{"formula": "HfF4(100)", "case": "ligand transfer F* + BF2Cl → Cl* + BF3, which hands Cl to a top Hf atom (originally bonded to 6 F), 1.52 nm² cell", "xc": "transition-state theory on rev-vdW-DF2//r2SCAN+rVV10", "remark": "r2SCAN+rVV10 missed its lab check on barriers; the products lie above the transition state", "log10 of the rate per empty site in s⁻¹ for gas-phase reactant at 1 Torr crossing the barrier at 150 °C": 4.7, "log10 of the rate per empty site in s⁻¹ for gas-phase reactant at 1 Torr crossing the barrier at 250 °C": 4.0, "log10 of the rate per empty site in s⁻¹ for gas-phase reactant at 1 Torr crossing the barrier at 350 °C": 3.4}
{"formula": "amorphous In-Zn mixed oxide with a molar In-to-Zn ratio of 5:1", "case": "O atom (bonded to 3 In; 3.46 Å from the defect) at an O vacancy holding two H (charge 0; as two H on metals; the missing O was bonded to 3 In; nearest metals In at 2.0 Å, In at 2.1 Å, In at 2.2 Å, In at 3.3 Å and Zn at 3.3 Å)", "xc": "r2SCAN meta-GGA", "remark": "not checked against measurements; a learned potential made the glass; with the core hole its sign may differ", "initial-state O 1s binding energy relative to the average for oxygen in the defect-free film [eV]": 0.02, "initial-state ΔBE(O 1s) vs. the same atom without the defect [eV]": 0.08}
{"formula": "cubic Y2O3", "case": "substitutional silicon impurity at the yttrium site, 6-coordinate Y site, mean Y–O bond length 2.28 Å, spin-only moments 0 μB (charge +1) and 1 μB (charge 0)", "xc": "HISS", "remark": "one charge is never the lowest (negative U); the carrier changes its orbital on the way; from an extrapolated curve; such barriers missed their lab check, and real ones can be far lower", "height of the crossing point above the initial-state minimum in the configuration coordinate diagram, electron capture at q = +1 [eV]": 0.03}
{"formula": "zircon-type HfSiO4", "case": "substitutional niobium impurity at the silicon site", "xc": "HSE06 hybrid DFT", "remark": "less sure for a partly filled d or f shell; the host's gap may be too narrow; this method missed its lab check", "(+/0) donor level above the valence band [eV]": 4.82, "(+/0) donor level below the conduction band [eV]": 2.43, "(0/-) acceptor level above the valence band [eV]": 5.79, "(0/-) acceptor level below the conduction band [eV]": 1.45, "(-/4-) transition level above the valence band [eV]": 6.49, "(-/4-) transition level below the conduction band [eV]": 0.76}
{"formula": "reaction MoH2(EtCp)2* → MoH2(cyclo[C(CH2CH2)CHCHCHCH])(EtCp)* + H* on Mo(110)", "xc": "harmonic transition-state theory on RPBE//rev-vdW-DF2", "remark": "an adsorbate's ring lies on the surface, and has nearly left its metal; it probably has a faster way to split", "log10 of the forward rate constant in s⁻¹ at 200 °C": 3.0, "log10 of the forward rate constant in s⁻¹ at 300 °C": 4.6, "log10 of the forward rate constant in s⁻¹ at 400 °C": 5.8, "log10 of the site-normalized backward rate constant in s⁻¹ at unit coverages, 300 °C": 3.0}
{"formula": "o-HfO2", "sg": "Pca21", "case": "substitutional nitrogen impurity at the oxygen site, 3-coordinate O site, mean O–Hf bond length 2.10 Å, spin-only moments 0 μB (charge +3) and 1 μB (charge +2)", "xc": "HISS", "remark": "it has rearranged away from the named sites; this method missed its lab check", "(3+/2+) triple donor level above the valence band [eV]": 2.07, "(3+/2+) triple donor level below the conduction band [eV]": 4.90}
{"formula": "monoclinic Ga2O3", "case": "pair made of a substitutional magnesium impurity at the gallium site and a substitutional beryllium impurity at the gallium site, lowest-energy configuration for each charge state", "xc": "HSE06 hybrid DFT", "remark": "the pair may not be bound; not checked against measurements", "defect relaxation volume in charge state -2 at E_F = E_VBM [Å^3]": -3.1, "relaxation volume of the defect with charge -2, electron chemical potential at the CBM [Å^3]": -17.9, "dE_f/dε_∥ ((001) biaxial strain, tension positive, charge state -2, E_F = E_VBM) [meV/%]": 47, "strain derivative of the defect formation energy under uniaxial tension along [100], charge state -2, Fermi level at the VBM [meV/%]": -7}
{"formula": "amorphous In-Ga oxide (In:Ga = 1:2)", "case": "O atom (bonded to 4 Ga; 3.60 Å from the defect) at interstitial H (charge +1; as a hydroxyl; nearest metals Ga at 2.3 Å, Ga at 2.7 Å, In at 2.7 Å, Ga at 2.8 Å and Ga at 2.9 Å)", "xc": "r2SCAN meta-GGA", "remark": "not checked against measurements; a learned potential made the glass; includes a lasting rearrangement of the glass; without the cell's charged background, about 0.2 eV higher per unit of positive charge; with the core hole its sign may differ", "initial-state O 1s binding energy relative to the average for oxygen in the defect-free film [eV]": 0.65, "initial-state ΔBE(O 1s) vs. the same atom without the defect [eV]": -0.10}
{"formula": "(100) face of Si0.5Ge0.5 with a dimer reconstruction of 2×1 periodicity and one chemisorbed chlorine per dimer atom", "case": "one impact of a neutral 50 eV Ar atom, incident at 75° from the normal, on a line that passes 1.96 Å from Cl 2.0 Å above the top and 1.78 Å from Cl 1.9 Å above the top, slab at 0 K, at the moment of the greatest force on the projectile", "xc": "r2SCAN molecular dynamics", "remark": "one trajectory, not a mean", "force experienced by the projectile [eV/Å]": 9.0, "distance from the impinging particle to its closest chlorine neighbor [Å]": 2.08, "depth of the projectile relative to the highest host atom (positive below, negative above) [Å]": -3.98, "kinetic energy carried by the projectile [eV]": 46.97}
{"formula": "a-In–Ga–Zn–O with cation ratio In:Ga:Zn = 5:1:6", "case": "In atom (bonded to 4 O and 1 H; to 5 O without the defect; 2.00 Å from the defect) at an O vacancy holding one H (charge +1; as H on metal; the missing O was bonded to 3 In and 1 Zn; nearest metals Zn at 2.0 Å, In at 2.3 Å, In at 2.4 Å, In at 2.8 Å and In at 2.8 Å)", "xc": "HSE06 on r2SCAN geometries", "remark": "such values missed their lab check, which had only other elements; a learned potential made the glass; the sign means little, as η is near 1", "¹¹⁵In quadrupolar coupling constant C_Q [MHz]": 159}
{"formula": "N2H4 on GaN(0001), top Ga atoms three-quarters NH2-terminated and one-quarter NH3-terminated", "case": "non-dissociative adsorption, θ = 0.95 nm⁻²", "xc": "r2SCAN+rVV10", "remark": "the slab has an unscreened polarization field", "total Bader charge summed over the adsorbate atoms, net of nuclear charge [e]": 0.01, "VL shift upon adsorption [eV]": -0.63}
{"formula": "intermediate 2 for water attack cleaving the Si–N bond of SiF3–N(SiH3)2, a cluster model of silicon nitride, in aqueous solution", "case": "2 further explicit waters, in pure water, associative path; at this point: adduct", "xc": "B3LYP-D4/C-PCM", "Si-N bond distance (bond to the leaving group) [Å]": 1.779}
{"formula": "the reaction SiH3Cl* → SiH2Cl* + H* on Co/Si-terminated CoSi(100) precovered with 1.3 iPr-amd per nm²", "case": "1.56 nm² cell, iPr-amd: N,N'-diisopropylacetamidinate", "xc": "r2SCAN+rVV10//rev-vdW-DF2", "remark": "not checked against measurements; it may split as it lands; the slab's lower magnetic state isn't used", "ΔE_r (each adsorbed species calculated separately) [eV]": -0.37}
{"formula": "gaseous SnHCl3", "case": "name: trichlorohydridotin", "xc": "G0W0@ωB97X-D3(BJ)//ωB97X-D3(BJ)", "electron binding energy of occupied level 1, numbered downward from the highest with degenerate levels taken together [eV]": 12.2}
{"formula": "amorphous In-Ga mixed oxide with a molar In-to-Ga ratio of 2:1", "case": "O atom (of a hydroxyl; neighbours In at 2.15 Å (which has 5 O), In at 2.20 Å (6 O), In at 2.25 Å (6 O); H at 0.986 Å; 0.99 Å from the defect) at interstitial H (charge +1; as a hydroxyl; nearest metals In at 2.5 Å, In at 2.7 Å, Ga at 2.7 Å, In at 2.7 Å and In at 2.9 Å)", "xc": "r2SCAN with half a core hole", "remark": "such values missed their lab check; a learned potential made the glass", "defect-induced shift of the same atom's O K-edge onset [eV]": 2.38, "centre-of-gravity shift of the O K-edge absorption spectrum with respect to the same atom in the defect-free cell [eV]": 1.58}
{"formula": "SiO2 on Si0.75Ge0.25(001) strained to the silicon lattice", "case": "Si dangling bond (backed by two Si and one Ge, a centre of the Pb family) with added OH near the interface, in the Si0.75Ge0.25, 0.9 Å away from interface 1", "xc": "r2SCAN meta-GGA", "remark": "one site in one model; shallow levels aren't counted; a lower structure may be missing; includes a wider rearrangement of the stack", "stable charge state across the Si0.75Ge0.25 band gap [e]": 0.00}